First-principles data

(001) tetragonal rutile vanadium(IV) oxide surface, d_slab = 4.2 Å / PBEsol / work function 4.78 eV; vs lab value: VO2 (P21/c): work function = 4.81 eV